1. NiAl(110) with 6.5 Cl per nm² on its terrace, etch step *NiCl + *Cl → NiCl2(g) (the Ni is an adatom, and takes Cl from the terrace), A = 0.92 nm² per surface cell: r2SCAN+rVV10 (remark: not checked against measurements) activation barrier 0.22 eV
2. bare monoclinic HfO2(-111), F atom (in C5HF6O2; bonded to C; F-C 1.34 Å; one of 3 alike) of reacted hexafluoroacetylacetone (enol) (split into C5HF6O2 (on Hf) and H (on O)), coverage 0.76 per nm²: r2SCAN on r2SCAN+rVV10 geometries (remark: other products may be lower) Bader charge of F (ground state) -0.66 e, Bader charge of F (with the core hole, counting its charge) 0.07 e, adsorbate's gain of Bader electrons with the core hole (which overstates the charge transfer) 0.10, range of the initial-state F 1s shifts over the like atoms (highest less lowest) 0.09 eV
3. wurtzite AlN co-doped with Mg (25% of cation sites) and Ta (12.5% of cation sites), (0001) film, equibiaxial strain +2%, one SQS realization, cell contents Al30Mg12Ta6N48: DFT (LDA) (remark: not checked against measurements) longitudinal sound speed along c at open circuit 7.28 km/s
4. tetragonal titanium trialuminide [No. 139], Mg atom occupying a Ti lattice site (Mg_{Ti}), D0_22 structure: RPBE (remark: not checked against measurements) formation energy relative to that of Mg's most stable site (extreme Al-rich limit, where a native defect costs no energy) 0.00 eV, formation energy relative to that of Mg's most stable site (extreme Ti-rich limit, where a native defect costs no energy) 1.27 eV, formation energy relative to that of Mg's most stable site (chemical potentials midway between their two extremes) 0.07 eV
5. homogeneous gas reaction in which SiH3N(CH3)2 and AlI3 swap ligands to yield SiH2IN(CH3)2 and AlHI2: CCSD(T)//ωB97X-D3(BJ) (remark: not checked against measurements) reaction enthalpy at 298 K 41.0 kJ/mol
6. amorphous In-Ga-Zn-O (In:Ga:Zn = 2:2:1), In atom (with a share of the trapped electrons; neighbours O at 2.13, 2.22 and 2.32 Å; nearest metal In at 2.77 Å; 4.4 Å from the defect) at interstitial H (charge -1; as a hydroxyl; nearest metals In at 2.5 Å, In at 2.7 Å, Ga at 2.8 Å, In at 2.8 Å and In at 2.9 Å): LAK on r2SCAN geometries (remark: such values missed their lab check, which had only other elements; a learned potential made the glass; metals trap two of the electrons, and in HSE06 such forms are almost never as stable as charge +1) quadrupole coupling C_Q of ¹¹⁵In -336 MHz, field-gradient asymmetry η 0.43
7. gas-phase dissociation Ge(allyl)Me3 → Ge(allyl)Me2 + CH3: r2SCAN-D4//ωB97X-D3(BJ) (remark: not checked against measurements) bond dissociation energy at 0 K 3.12 eV
8. gas-phase ion-pair formation e⁻ + ZrMe3 → ZrMe2⁺ + CH3⁻ + e⁻: ωB97M-V//ωB97X-D3(BJ) (remark: not checked against measurements) thermochemical threshold energy at 0 K 9.28 eV
9. interstitial H near the interface of amorphous Al2O3 on amorphous InGaZnO4, 0.1 Å into the amorphous Al2O3 from interface 2, bonded to 1 O at charge +1, bonded to 1 Ga at charge -1: TASK (remark: one site in one model; shallow levels aren't counted; its depth differs with its charge) stable charge across the gap of amorphous InGaZnO4 1 e
10. 5-layer MoS2 slab with the stacking sequence AbA-BcB-CaC-AbA-BcB, stacking sequence read from the bottom up, capital letters denote anions: rev-vdW-DF2 with spin-orbit coupling (remark: not checked against measurements) computed band gap 0.9 eV
11. gaseous bis(trimethylsilyl)tellurium (Te(SiMe3)2), C atom (bonded to 3 H and Si; one of 6 alike), free gas-phase molecule: RPBE ΔSCF on r2SCAN+rVV10 geometries (remark: its lab check passed, but lacked some of these elements) core-level C 1s binding energy (from the vacuum level, calibrated to one measured line) 289.69 eV, core-level C 1s binding-energy shift (relative to C bonded to 4 H in gaseous CH4) -1.15 eV
12. HF2⁻-induced splitting of Si(NH2)3-N(CH3)2 (SiCN model cluster) at its Si–N bond under aqueous conditions, extra explicit waters: 3, etchant: 1 M, mechanism: associative: LC-ωPBE-D3(BJ)/SMD//B3LYP-D4 (remark: this method missed its lab check; ωB97M-V's Si-N barriers are far below those from measured etch rates) Gibbs energy barrier at 25 °C (largest rise from the reactants or any minimum reached first) 24.7 kJ/mol, log10 of the Eyring rate per bond in s⁻¹ (25 °C, 1 mol/L of etchant) 8.5
13. hexagonal tungsten monocarbide [No. 187], randomly distributed H_C substitutional defects, 24% of C sites, equivalent to 11.8 per 100 total lattice sites: DFT-PBEsol (remark: not fully relaxed) density 15.7 g/cm³, volume change from the perfect crystal with as many sites (uncertain by 0.5 points or more) -0.7 %
14. β-Si3N4(0001) surface terminated with 6.0 F and 6.0 NH per nm², etch step (*N)SiF3 + CHF3(g) → *N(CHF2) + SiF4(g) (CHF3 breaking the last Si-N back bond; once the site has reacted with 2 HF), A = 1.50 nm² per surface cell: r2SCAN+rVV10 Si-F distance at the transition state (a bond that the reaction forms) 1.64 Å, N-C distance at the transition state (a bond that the reaction forms) 2.50 Å, F-C distance at the transition state (a bond that the reaction breaks) 2.42 Å, Si-N distance at the transition state (a bond that the reaction breaks) 1.89 Å, lower bound on the transition state's imaginary frequency 149 cm-1
15. H-covered 3C-SiC(001)-2×1, gain peak (mostly the Si-H stretch of SiH bonded to two C and Si) in the infrared difference spectrum (after less before, reacting groups only, field normal to the surface, 20 cm-1 line width) of the step CH3(g) + H* → CH4(g) (at a surface Si atom), 1.5 nm² cell: r2SCAN+rVV10 (remark: not checked against measurements; the product may have lower forms) infrared intensity gained (per cell, as that of one line of the same height) 15 km/mol
16. amorphous In-Ga oxide (In:Ga = 1:5): DD-PBE0 (remark: a learned potential made the glass; larger cells give narrower gaps) computed gap with tail states 4.31 eV
17. reaction WCl3(OH)(g) → WCl3(g) + OH(g): ωB97M-V//ωB97X-D3(BJ) (remark: not checked against measurements) bond dissociation energy at 0 K 4.16 eV
18. centrosymmetric orthorhombic (Pbcn) Hf0.5Zr0.5O2 with Te dopants on 3.12% of the metal sites, no applied stress, one SQS realization with cell contents Zr16Hf15TeO64: DFT-r2SCAN (remark: not checked against measurements) shortest edge of the pseudocubic cell 4.960 Å, middle edge of the pseudocubic cell 5.235 Å, longest edge of the pseudocubic cell 5.730 Å
19. the reaction MoO2* → MoO* + O* on Si-terminated tetragonal MoSi2(112) precovered with 12.1 O per nm², 1.24 nm² cell: r2SCAN+rVV10//rev-vdW-DF2 (remark: the same calculation in rev-vdW-DF2 missed its lab check on clean surfaces' barriers; the surface itself rearranges; the layer rearranges into a higher form than its reference, and a lower one may exist; an adsorbed atom has sunk below the surface; the layer has a lower arrangement that the search missed; may include a further rebuilding of the surface; the products may have a lower form, or attract) reverse activation barrier from the separately adsorbed products 1.14 eV
20. cassiterite (tin(IV) oxide), B atom occupying a Sn lattice site (B_{Sn}): DFT-HSE06 (remark: not checked against measurements) zero phonon line (electron capture at charge 0) 1.46 eV, relaxation energy (electron capture at charge 0) 1.20 eV, mean phonon energy (electron capture at charge 0) 62 meV, lower bound on the Huang Rhys factor (electron capture at charge 0) 19.6, classical barrier to nonradiative capture (electron capture at charge 0) 0.01 eV
21. V_O + N near the interface of a-Al2O3 on a-InGa3Zn2O8, within non-crystalline Al2O3, 1.2 Å from interface no. 1: HISS (remark: one site in one model; includes a wider rearrangement of the stack; not checked against measurements) binding energy (positive if bound) relative to a free N atom (charge +1 before and after) 4.21 eV
22. V_O in amorphous In-Ga-Zn-O (In:Ga:Zn = 1:4:1 at. ratio), averaged over sites, EF = CBM, ½O2 reference: DFT-HSE06 (remark: a learned potential made the glass; not checked against measurements) formation energy (charge +2) 4.08 eV
23. DB_Si (Ge2O back-bond configuration) near the Si0.75Ge0.25(001)/SiO2/HfO2 interface (Si0.75Ge0.25 at the in-plane lattice constant of Si), 0.4 Å into the Si0.75Ge0.25 from interface 4, the lower (001) face of Si0.75Ge0.25 against SiO2, Fermi level at the VBM of Si0.75Ge0.25, against H2 molecules: DFT-HSE06 (remark: one site in one model; not checked against measurements) formation energy from the H-passivated site (charge +1) 1.41 eV, formation energy from the H-passivated site (charge 0) 1.38 eV, formation energy from the H-passivated site (charge -1) 2.07 eV
24. MoH2(cyclo[CCHCHCHCH])Cp adsorbed on Mo/N-terminated β-Mo2N(001): rev-vdW-DF2 net Bader charge on the adsorbate -1.19 e, work function change on adsorption (one adsorbate per 1.62 nm²) -0.38 eV, highest harmonic wavenumber of the adsorbate 3162 cm-1
25. amorphous InGaZnO4 of low density (5.24 g/cm³), 24 Zn atoms, defect-free, quenched sample 6: r2SCAN with semicore states (remark: such values missed their lab check; a learned potential made the glass) mean size of the quadrupole coupling C_Q of ⁶⁷Zn (over all) 28.7 MHz, mean size of the quadrupole coupling C_Q of ⁶⁷Zn (over the 3 bonded to 3 O) 51.9 MHz, mean size of the quadrupole coupling C_Q of ⁶⁷Zn (over the 18 bonded to 4 O) 26.3 MHz, mean size of the quadrupole coupling C_Q of ⁶⁷Zn (over the 3 bonded to 5 O) 19.7 MHz
26. ZrCl3⁻ + O2CH channel of dissociative attachment to ZrCl3(O2CH) in the gas phase: B2GP-PLYP-D3(BJ)//ωB97X-D3(BJ) (remark: not checked against measurements; a ground state's spin is unsure; spin-contaminated) thermochemical threshold energy at 0 K 4.18 eV
27. pristine Ru(0001) compared to a-SiO2 with a surface OH density of 4.1 per nm², initial uptake of tricarbonyl(trimethylenemethane)ruthenium after the inhibitor trimethoxy(propyl)silane (100 Pa; a layer with a one-molecule gap in each cell wherever it stays), under 10 Pa of precursor: transition-state theory on optB88-vdW//r2SCAN+rVV10 (no better than guessing on published processes) (remark: r2SCAN+rVV10 missed its lab check on sticking probabilities; first steps on ideal surfaces, not a film's selectivity; one patch of a glass that a learned potential made; the limits are for a further step that takes 1 s or no time; the reference surface relaxed to a lower form; the slab has a lower form; this approach missed its lab check on selectivity; uptake on Ru(0001) may be too high) lower limit of log10 of the uptake rate on Ru(0001) over that on SiO2 (250 °C) 9.5, lower limit of log10 of the uptake rate on Ru(0001) over that on SiO2 (350 °C) 8.8, upper limit of log10 of the uptake rate on Ru(0001) over that on SiO2 (250 °C) 13.6, upper limit of log10 of the uptake rate on Ru(0001) over that on SiO2 (350 °C) 12.3
28. amorphous In-Ga-Zn-O (In:Ga:Zn = 1:1:2), O atom (bonded to 1 In, 1 Ga and 1 Zn; 2.61 Å from the defect) at interstitial H (charge +1; as a hydroxyl; nearest metals Zn at 2.5 Å, Zn at 2.6 Å, In at 2.7 Å, In at 2.8 Å and Ga at 2.9 Å): DFT-r2SCAN (remark: not checked against measurements; a learned potential made the glass; includes a lasting rearrangement of the glass; without the cell's charged background, about 0.2 eV higher per unit of positive charge; with the core hole its sign may differ) initial-state O 1s binding-energy shift (relative to its element's mean in the defect-free film) -0.28 eV, initial-state O 1s binding-energy shift (relative to the same atom without the defect) 0.09 eV
29. amorphous SiO2 surface with an OH density of 4.1 nm⁻², reaction [C4H12NSi]* + Ru(C6H6)(chd) → [C4H12NSi]Ru(C6H6)* + chd (Ru(C6H6)(chd) = (benzene)(1,3-cyclohexadiene)ruthenium) at a full inhibitor layer of bis(dimethylamino)dimethylsilane (bound by SiMe2(NMe2)2 + H* → SiC4H12N* + C2H7N; 2.1 per nm²), less one molecule per cell,, slab cell with a surface area of 1.45 nm²: optB88-vdW//r2SCAN+rVV10 (remark: not checked against measurements; a spectator ligand has slipped on or left its metal; an unconfirmed saddle; one patch of a glass that a learned potential made; the reference layer relaxed to a lower form; the slab has a lower form) transition-state energy (relative to the separated reactants) 1.55 eV, activation barrier (from the adsorbed state) 2.64 eV
30. GaAs(110) clean surface, neutral Si atom on Ga's site, lateral cell area of 1.35 nm²: r2SCAN+rVV10 mean length of the Si atom's bonds to the host (in the top atomic layer) 2.37 Å, mean length of the Si atom's bonds to the host (in the second atomic layer) 2.39 Å, mean length of the Si atom's bonds to the host (in the third atomic layer) 2.39 Å, mean length of the Si atom's bonds to the host (in the fourth atomic layer) 2.39 Å, mean length of the Si atom's bonds to the host (in the sixth atomic layer) 2.40 Å
31. aqueous cleavage of the As-O bond of As(OH)2-OAs(OH)2 (a cluster model of the native oxide of a III-V compound of As) by HF, adduct-free direct pathway, 1 M etchant, 3 added explicit waters: LC-ωPBE-D3(BJ)/SMD//B3LYP-D4 (remark: this method missed its lab check) Gibbs energy barrier at 25 °C (largest rise from the reactants or any minimum reached first) 74.2 kJ/mol, log10 of the Eyring rate per bond in s⁻¹ (25 °C, 1 mol/L of etchant) -0.2
32. gaseous Hdmpd, 10 Pa in 100 Pa of N2, Hdmpd: 2,4-dimethyl-1,3-pentadiene, dmpd: 2,4-dimethylpentadienyl: unimolecular rate theory on ωB97M(2)//PBE0-D3(BJ) (remark: the same calculation in ωB97M-V missed its lab check on main-group rates; faster routes may be missing) log10 of an upper bound on the total one-step unimolecular decomposition rate in s⁻¹ (100 °C) -32.8, log10 of an upper bound on the total one-step unimolecular decomposition rate in s⁻¹ (200 °C) -21.8, log10 of an upper bound on the total one-step unimolecular decomposition rate in s⁻¹ (300 °C) -14.6, log10 of an upper bound on the total one-step unimolecular decomposition rate in s⁻¹ (400 °C) -9.5, temperature at which an upper bound on the total one-step unimolecular decomposition rate reaches 0.01 s⁻¹ 640 °C